DFT results

ordered Mg1.5Zn1.5La (R3m), (11-20)-oriented surface, 5.0-Å-thick slab / DFT-PBEsol (remark: doubtful) / density of states within about 0.2 eV of the Fermi energy: 0.687 states/eV per atom
NbW2 (Cmmm), (010)-oriented surface, 13.5-Å-thick slab / DFT-HSE06 / density of states within about 0.2 eV of the Fermi energy: 0.526 states/eV per atom
SrCuAs (P-6m2), (11-20) surface, 10.4 Å film / DFT (LDA) / density of states within about 0.2 eV of the Fermi energy: 0.100 states/eV per atom
Zr3In2Al (P4/mmm), (110)-oriented surface, 4.4-Å-thick slab / r2SCAN+SOC / density of states within about 0.2 eV of the Fermi energy: 1.879 states/eV per atom
Zr2Pt3Si4 (Cmce), (110)-oriented surface, 7.6-Å-thick slab / DFT-HSE06 / density of states within about 0.2 eV of the Fermi energy: 0.263 states/eV per atom
Y2C (Fd-3m), (001)-oriented surface, 10.2-Å-thick slab / r2SCAN+SOC / density of states within about 0.2 eV of the Fermi energy: 0.588 states/eV per atom
BaMg2AgZn (I4mm), (100)-oriented surface, 6.8-Å-thick slab / DFT-r2SCAN (remark: doubtful) / density of states within about 0.2 eV of the Fermi energy: 0.738 states/eV per atom
WCo (R-3m) / optB88-vdW / density of states within about 0.2 eV of the Fermi energy: 1.155 states/eV per atom / average band velocity magnitude at EF: 4.103 10⁵ m/s / spin polarization around the Fermi energy: -8.57 % / highest spin magnetic moment among all atomic sites: 0.549 μB
Au6Cu5In (P2/m), (001) surface, 6.6 Å film / DFT-HSE06 (remark: doubtful) / density of states within about 0.2 eV of the Fermi energy: 0.342 states/eV per atom
ZrPd2Cu (Pmmn) / DFT-r2SCAN / density of states within about 0.2 eV of the Fermi energy: 0.386 states/eV per atom
Ca4Mg (P-421c), (110)-oriented surface, 9.9-Å-thick slab / DFT-PBEsol (remark: doubtful) / density of states within about 0.2 eV of the Fermi energy: 1.101 states/eV per atom
Fe4Pt4Ni (I4/mmm), (100) surface, 8.1 Å film / HISS / density of states within about 0.2 eV of the Fermi energy: 0.243 states/eV per atom / spin polarization around the Fermi energy: 10.68 % / highest spin magnetic moment among all atomic sites: 3.463 μB
Pd2NiAu (R-3m), (11-20) surface, 5.5 Å film / DFT-r2SCAN / density of states within about 0.2 eV of the Fermi energy: 0.636 states/eV per atom / spin polarization around the Fermi energy: -47.43 % / highest spin magnetic moment among all atomic sites: 1.189 μB
Ti2Bi (I4/mmm) / BEEF-vdW / density of states within about 0.2 eV of the Fermi energy: 1.229 states/eV per atom
V2NAs (P63/mmc), (11-20)-oriented surface, 6.1-Å-thick slab / DFT-r2SCAN / density of states within about 0.2 eV of the Fermi energy: 0.825 states/eV per atom
Au3AgIn5 (I-4m2), (100)-oriented surface, 6.9-Å-thick slab / DFT-PBEsol (remark: doubtful) / density of states within about 0.2 eV of the Fermi energy: 0.364 states/eV per atom